| Compound | Case | Functional | N(2p) character of the attached electron's orbital in the anion's rearranged structure [%] | Cu(3d) character of the attached electron's orbital in the anion's rearranged structure [%] | H(1s) character of the attached electron's orbital in the anion's rearranged structure [%] | O(2p) character of the attached electron's orbital in the anion's rearranged structure [%] | RMS radius of the excess-electron orbital in the rearranged anion [angstrom] |
|---|---|---|---|---|---|---|---|
| gaseous Cu(OH)(Me-amd) | name: (N,N'-dimethylacetamidinato)(hydroxo)copper | ωB97M-V//ωB97X-D3(BJ) | 59 | 29 | 7 | 5 | 2.0 |